Simulation summary

Q: What does HSE06@PBE give for Ba2SeO (P4/mmm)?
A: The calculated band gap is 2.8 eV.

Task: estimate the SCAN result for Li3Sb (Fm-3m, cubic).
Answer: calculated band gap 1.0 eV
Experiment gives it a band gap of 1.25 eV (β).

Q: What does WC give for Ta2Si (I4/mcm, tetragonal) (under an applied pressure of 16 GPa)?
A: The calculated band gap is 0.0 eV.
Experiment gives Ta2Si (I4/mcm) at ambient pressure a band gap of 0 eV (metallic, no gap).

Task: estimate the GGA-PBE result for AlBPSb (P3m1, trigonal) (uniaxial [0001] strain of +0.8%).
Answer: calculated band gap 0.7 eV

Q: What does PBE0 give for HfSiC2 (P3m1, trigonal)?
A: The calculated band gap is 2.6 eV.

Task: estimate the HSE result for TiSiO4 (I-4m2, tetragonal) (uniaxial [110] strain of +2.4%, laterally clamped).
Answer: calculated band gap 3.6 eV

Task: estimate the HSE06@PBE result for MgZnSe2 (P3m1, trigonal) (under biaxial strain of +1% in the (0001) plane).
Answer: calculated band gap 2.6 eV

Q: What does GGA-PBE give for cubic CdS (F-43m, cubic) (under biaxial strain of -3.6% in the (001) plane)?
A: The calculated band gap is 1.0 eV.
In the lab, unstrained CdS (sphalerite, F-43m) shows a band gap of 2.42 eV (298 K).

Task: estimate the rSCAN result for Hg2STe (P3m1, trigonal).
Answer: calculated band gap 0.0 eV

Task: estimate the HSE06@PBE result for rocksalt CsCl (Fm-3m, cubic).
Answer: calculated band gap 6.3 eV
When CsCl (Pm-3m) is measured, the band gap is 8.2 eV.

Q: What does GFN1-xTB (tight binding) give for Ge2Si (I41/amd, tetragonal) (under biaxial strain of +3% in the (001) plane)?
A: The calculated band gap is 0.2 eV.

Q: What does DFT-LDA give for Y3LuPt4Sb4 (P-43m)?
A: The calculated band gap is 0.4 eV.